Calculated properties

Task: estimate the r2SCAN+rVV10 result for the reaction C2H5* → H* + C2H4(g) (β-hydride elimination; the group's β H atom goes to the As atom that bore the alkyl) at the two atoms of one dimer (As-C2H5 and bare As) on otherwise clean AlAs(001)-c(4×4)β (central member of a block of dimers, supercell area 1.28 nm²) (remark: other bonds change too; the surface rearranged as it relaxed).
Answer: d(H–As) at the TS (bond formed) 1.75 Å, TS bond length of the C–H bond that is cleaved 1.45 Å, transition-state interatomic distance of the As–C bond broken in the reaction, smaller of two values 3.19 Å, R(As-C) in the transition-state geometry, longer of the two bonds broken 3.89 Å and lower bound on ν‡ (imaginary mode, absolute value) 1156 cm^-1

Q: What does r2SCAN+rVV10 give for the reaction MeOH → OMe* + H* (dissociative adsorption) on InAs(110) surface without adsorbates (surface cell area 1.57 nm²)?
A: The d(H–As) at the TS (bond formed) is 1.65 Å, the d(O–In) at the TS (bond formed) is 2.09 Å, the TS bond length of the H–O bond that is cleaved is 1.55 Å and the lower bound on ν‡ (imaginary mode, absolute value) is 458 cm^-1.